First-principles data

Crystal	Case	Method	Remark	Result
amorphous In-Ga-O with In:Ga = 3:1	O atom (bonded to 3 In and 1 Ga; 3.01 Å from the defect) at interstitial H (charge -1; as H on metal; nearest metals Ga at 1.7 Å, In at 2.3 Å, Ga at 2.9 Å, Ga at 3.2 Å and In at 3.3 Å)	LAK on r2SCAN geometries	such values missed their lab check; a learned potential made the glass; usually not the lowest form at this charge; the sign means little, as η is near 1	C_Q(¹⁷O) -1.51 MHz
amorphous In-Ga-Zn oxide (In:Ga:Zn = 1:4:1)	O atom (bonded to 3 Ga; 2.55 Å from the defect) at an O vacancy holding two H (charge 0; as two H on metals; the missing O was bonded to 3 Ga and 1 Zn; nearest metals Ga at 1.7 Å, Ga at 2.0 Å, Ga at 2.4 Å, Zn at 2.7 Å and Ga at 3.5 Å)	HSE06 on r2SCAN geometries	such values missed their lab check; a learned potential made the glass	C_Q(¹⁷O) 5.83 MHz
amorphous In2O3	O atom (bonded to 3 In; 2.91 Å from the defect) at interstitial H (charge -1; as H on metal; nearest metals In at 1.9 Å, In at 2.7 Å, In at 2.9 Å, In at 3.1 Å and In at 3.2 Å)	LAK on r2SCAN geometries	such values missed their lab check; a learned potential made the glass; usually not the lowest form at this charge	C_Q(¹⁷O) 5.38 MHz
non-crystalline In–Ga–Zn oxide with [In]:[Ga]:[Zn] = 5:1:3	O atom (bonded to 4 In; 3.70 Å from the defect) at interstitial H (charge +1; as a hydroxyl; nearest metals Ga at 2.5 Å, In at 2.6 Å, In at 2.6 Å, In at 2.9 Å and In at 3.1 Å)	HSE06 on r2SCAN geometries	such values missed their lab check; a learned potential made the glass	C_Q(¹⁷O) 1.55 MHz
non-crystalline In–Ga–Zn oxide with [In]:[Ga]:[Zn] = 1:3:2	O atom (bonded to 3 Ga; 3.02 Å from the defect) at interstitial H (charge -1; as a hydroxyl; nearest metals Zn at 2.7 Å, Ga at 2.7 Å, Ga at 2.9 Å, In at 2.9 Å and Ga at 3.2 Å)	LAK on r2SCAN geometries	such values missed their lab check; a learned potential made the glass; metals trap two of the electrons, and in HSE06 such forms are almost never as stable as charge +1	C_Q(¹⁷O) 5.40 MHz
amorphous In-Ga-O with In:Ga = 1:5	O atom (bonded to 3 Ga at 1.83 to 1.98 Å), defect-free, quenched sample 3	r2SCAN meta-GGA	such values missed their lab check; a learned potential made the glass	C_Q(¹⁷O) 4.69 MHz; η_Q 0.62
amorphous In-Ga-O with In:Ga = 2:1	O atom (bonded to 3 In; 3.52 Å from the defect) at interstitial H (charge -1; as H on metal; nearest metals In at 1.9 Å, In at 1.9 Å, Ga at 2.3 Å, In at 3.2 Å and Ga at 3.3 Å)	HSE06 on r2SCAN geometries	such values missed their lab check; a learned potential made the glass; usually not the lowest form at this charge	C_Q(¹⁷O) 5.56 MHz
amorphous In-Ga-Zn oxide (In:Ga:Zn = 2:3:1)	O atom (bonded to 2 In and 1 Ga; 2.24 Å from the defect) at an O vacancy (charge +2; the missing O was bonded to 1 In and 2 Ga; nearest metals Ga at 1.9 Å, In at 2.0 Å, Ga at 2.2 Å, In at 2.9 Å and Ga at 3.6 Å)	LAK on r2SCAN geometries	such values missed their lab check; a learned potential made the glass; includes a lasting rearrangement of the glass	C_Q(¹⁷O) 6.30 MHz
amorphous InGaZnO₄	O atom (bonded to 1 In and 3 Zn; 3.72 Å from the defect) at an O vacancy (charge +2; the missing O was bonded to 1 In, 1 Ga and 2 Zn; nearest metals Zn at 2.2 Å, Zn at 2.4 Å, Ga at 2.5 Å, In at 2.6 Å and Ga at 3.5 Å)	LAK on r2SCAN geometries	such values missed their lab check; a learned potential made the glass	C_Q(¹⁷O) 3.25 MHz
amorphous In-Zn oxide (In:Zn = 1:5)	O atom (bonded to 4 Zn; 3.37 Å from the defect) at an O vacancy (charge 0; the missing O was bonded to 4 Zn; nearest metals Zn at 1.7 Å, Zn at 1.7 Å, Zn at 1.8 Å, Zn at 2.4 Å and Zn at 3.2 Å)	LAK on r2SCAN geometries	such values missed their lab check; a learned potential made the glass	C_Q(¹⁷O) -2.29 MHz
amorphous In-Zn-O with In:Zn = 1:2	O atom (bonded to 4 In; 3.30 Å from the defect) at an O vacancy (charge 0; the missing O was bonded to 1 In and 3 Zn; nearest metals Zn at 1.6 Å, In at 1.6 Å, Zn at 2.2 Å, Zn at 2.8 Å and In at 3.3 Å)	LAK on r2SCAN geometries	such values missed their lab check; a learned potential made the glass; it may ionize in a larger cell	C_Q(¹⁷O) -1.43 MHz
non-crystalline In–Ga–Zn oxide with [In]:[Ga]:[Zn] = 3:1:1	O atom (bonded to 4 In; 3.27 Å from the defect) at interstitial H (charge -1; as H on metal; nearest metals In at 1.8 Å, In at 2.2 Å, In at 2.8 Å, Ga at 3.6 Å and In at 3.6 Å)	r2SCAN meta-GGA	such values missed their lab check; a learned potential made the glass; the structure isn't a minimum in HSE06; usually not the lowest form at this charge; includes a lasting rearrangement of the glass	C_Q(¹⁷O) -2.09 MHz; η_Q 0.70
non-crystalline In–Ga–Zn oxide with [In]:[Ga]:[Zn] = 2:1:2	O atom (bonded to 1 In, 1 Ga and 1 Zn; to 1 Ga and 2 Zn without the defect; 2.45 Å from the defect) at interstitial H (charge +1; as a hydroxyl; nearest metals Ga at 2.5 Å, Ga at 2.5 Å, Zn at 2.6 Å, In at 2.7 Å and In at 2.7 Å)	r2SCAN meta-GGA	such values missed their lab check; a learned potential made the glass; includes a lasting rearrangement of the glass	C_Q(¹⁷O) 4.40 MHz; η_Q 0.12
amorphous Ga-Zn oxide (Ga:Zn = 5:1)	O atom (bonded to 3 Ga; 3.17 Å from the defect) (the higher in coupling of 2 such) at an O vacancy (charge +2; the missing O was bonded to 3 Ga; nearest metals Ga at 1.9 Å, Ga at 2.8 Å, Ga at 2.9 Å, Ga at 3.1 Å and Ga at 3.6 Å)	LAK on r2SCAN geometries	such values missed their lab check; a learned potential made the glass; includes a lasting rearrangement of the glass	C_Q(¹⁷O) 6.04 MHz
non-crystalline In–Ga–Zn oxide with [In]:[Ga]:[Zn] = 2:1:3	O atom (bonded to 1 In, 1 Ga and 2 Zn at 1.87 to 2.31 Å), defect-free, quenched sample 4	HSE06 on r2SCAN geometries	such values missed their lab check; a learned potential made the glass; the sign means little, as η is near 1	C_Q(¹⁷O) -2.99 MHz
amorphous Ga-Zn-O with Ga:Zn = 1:5	O atom (bonded to 1 Ga and 3 Zn; 3.86 Å from the defect) at an O vacancy holding one H (charge +1; as H on metal; the missing O was bonded to 1 Ga and 2 Zn; nearest metals Zn at 1.7 Å, Zn at 1.9 Å, Ga at 2.4 Å, Zn at 2.8 Å and Zn at 2.8 Å)	r2SCAN meta-GGA	such values missed their lab check; a learned potential made the glass	C_Q(¹⁷O) -3.83 MHz; η_Q 0.47
amorphous In-Zn-O with In:Zn = 2:1	O atom (bonded to 3 In; to 3 In and 1 Zn without the defect; 2.81 Å from the defect) at interstitial H (charge -1; as a hydroxyl; nearest metals Zn at 2.5 Å, Zn at 2.6 Å, Zn at 2.6 Å, In at 2.7 Å and In at 2.8 Å)	r2SCAN meta-GGA	such values missed their lab check; a learned potential made the glass; it may ionize in a larger cell; metals trap two of the electrons, and in HSE06 such forms are almost never as stable as charge +1	C_Q(¹⁷O) 1.95 MHz; η_Q 0.16
non-crystalline In–Ga–Zn oxide with [In]:[Ga]:[Zn] = 3:2:1	O atom (bonded to 2 In and 1 Ga; 2.62 Å from the defect) at interstitial H (charge -1; as H on metal; nearest metals In at 1.9 Å, In at 1.9 Å, Zn at 2.3 Å, In at 2.7 Å and Ga at 3.3 Å)	LAK on r2SCAN geometries	such values missed their lab check; a learned potential made the glass; usually not the lowest form at this charge	C_Q(¹⁷O) 4.02 MHz
amorphous In-Ga-Zn oxide (In:Ga:Zn = 2:1:1)	O atom (bonded to 2 In, 1 Ga and 1 Zn; 3.00 Å from the defect) at an O vacancy holding two H (charge +2; as one H on metal and a hydroxyl; the missing O was bonded to 1 In, 2 Ga and 1 Zn; nearest metals Ga at 1.7 Å, Zn at 2.0 Å, In at 2.2 Å, Ga at 2.9 Å and In at 3.8 Å)	r2SCAN meta-GGA	such values missed their lab check; a learned potential made the glass; the sign means little, as η is near 1	C_Q(¹⁷O) -2.60 MHz; η_Q 0.91
amorphous Ga₂O₃	O atom (bonded to 3 Ga at 1.83 to 1.94 Å), defect-free, quenched sample 6	r2SCAN meta-GGA	such values missed their lab check; a learned potential made the glass	C_Q(¹⁷O) 5.61 MHz; η_Q 0.25
non-crystalline In–Ga–Zn oxide with [In]:[Ga]:[Zn] = 10:1:1	O atom (bonded to 2 In and 1 Ga at 1.80 to 2.10 Å), defect-free, quenched sample 6	r2SCAN meta-GGA	such values missed their lab check; a learned potential made the glass	C_Q(¹⁷O) 5.26 MHz; η_Q 0.44
amorphous In-Ga oxide (In:Ga = 1:1)	O atom (bonded to 2 In and 1 Ga; 3.92 Å from the defect) at interstitial H (charge +1; as a hydroxyl; nearest metals In at 2.5 Å, Ga at 2.7 Å, In at 2.7 Å, In at 2.8 Å and Ga at 2.9 Å)	r2SCAN meta-GGA	such values missed their lab check; a learned potential made the glass	C_Q(¹⁷O) 5.04 MHz; η_Q 0.13
non-crystalline In–Ga–Zn oxide with [In]:[Ga]:[Zn] = 1:1:2	O atom (bonded to 1 In and 2 Zn; to 2 In and 2 Zn without the defect; 3.66 Å from the defect) at an O vacancy (charge +2; the missing O was bonded to 2 In and 2 Zn; nearest metals Zn at 2.3 Å, In at 2.3 Å, In at 2.4 Å, Zn at 2.9 Å and Zn at 3.2 Å)	LAK on r2SCAN geometries	such values missed their lab check; a learned potential made the glass; includes a lasting rearrangement of the glass	C_Q(¹⁷O) -2.76 MHz
amorphous Ga-Zn-O with Ga:Zn = 2:1	O atom (bonded to 2 Ga and 1 Zn; 3.81 Å from the defect) at interstitial H (charge -1; as a hydroxyl; nearest metals Ga at 2.4 Å, Zn at 2.5 Å, Zn at 2.7 Å, Ga at 3.2 Å and Ga at 3.2 Å)	r2SCAN meta-GGA	such values missed their lab check; a learned potential made the glass; metals trap two of the electrons	C_Q(¹⁷O) 5.01 MHz; η_Q 0.81
non-crystalline In–Ga–Zn oxide with [In]:[Ga]:[Zn] = 4:1:1	O atom (neighbours Zn at 2.05 Å (which has 4 O), In at 2.15 Å (5 O), In at 2.16 Å (6 O), In at 2.41 Å (6 O); 2.56 Å from the defect) at an O vacancy (charge +2; the missing O was bonded to 3 In and 2 Zn; nearest metals In at 2.3 Å, Zn at 2.5 Å, In at 2.5 Å, Zn at 2.5 Å and In at 2.6 Å)	HSE06 on r2SCAN geometries	such values missed their lab check; a learned potential made the glass; includes a lasting rearrangement of the glass; the sign means little, as η is near 1	C_Q(¹⁷O) 2.28 MHz; η_Q 0.90
amorphous In-Zn-O with In:Zn = 1:1	O atom (neighbours Zn at 1.95 Å (which has 4 O), Zn at 1.99 Å (4 O), In at 2.11 Å (5 O), Zn at 2.21 Å (5 O); 3.24 Å from the defect) at an O vacancy holding one H (charge -1; as H on metal; the missing O was bonded to 1 In and 2 Zn; nearest metals Zn at 1.8 Å, In at 2.4 Å, Zn at 2.4 Å, In at 3.4 Å and Zn at 3.7 Å)	r2SCAN meta-GGA	such values missed their lab check; a learned potential made the glass; it may ionize in a larger cell; metals trap two of the electrons, and in HSE06 such forms are almost never as stable as charge +1; the sign means little, as η is near 1	C_Q(¹⁷O) -3.31 MHz; η_Q 0.95
non-crystalline In–Ga–Zn oxide with [In]:[Ga]:[Zn] = 3:1:2	O atom (bonded to 1 In, 1 Ga and 1 Zn; to 1 In, 1 Ga and 2 Zn without the defect; 2.65 Å from the defect) at two interstitial H from a split H2 (charge 0; as one H on metal and a hydroxyl; the metals nearest to either H are Zn at 1.6 Å, Zn at 1.9 Å, Ga at 2.3 Å, Zn at 2.5 Å and In at 2.7 Å)	HSE06 on r2SCAN geometries	such values missed their lab check; a learned potential made the glass; includes a lasting rearrangement of the glass	C_Q(¹⁷O) 5.37 MHz
non-crystalline In–Ga–Zn oxide with [In]:[Ga]:[Zn] = 1:2:1	O atom (bonded to 2 In and 1 Ga at 1.86 to 2.09 Å), defect-free, quenched sample 8	r2SCAN meta-GGA	such values missed their lab check; a learned potential made the glass; the sign means little, as η is near 1	C_Q(¹⁷O) 4.79 MHz; η_Q 0.97
amorphous Ga-Zn-O with Ga:Zn = 1:1	O atom (bonded to 2 Ga and 1 Zn; 3.39 Å from the defect) at interstitial H (charge -1; as a hydroxyl; nearest metals Zn at 2.5 Å, Zn at 2.6 Å, Zn at 3.0 Å, Ga at 3.0 Å and Zn at 3.2 Å)	LAK on r2SCAN geometries	such values missed their lab check; a learned potential made the glass; metals trap two of the electrons	C_Q(¹⁷O) 4.52 MHz